According to r2SCAN+rVV10, rhombohedral Bi2Sb2S3 (R-3m) has an incompressibility of 36 GPa.